[LAK on r²SCAN geometries] amorphous InGaZnO4 (cooled at 3 K/ps), Ga atom (bonded to 4 O at 1.80 to 1.90 Å), defect-free, quenched sample 2 (remark: such values missed their lab check; a learned potential made the glass): ⁷¹Ga quadrupole coupling constant (C_Q) = -15.2 MHz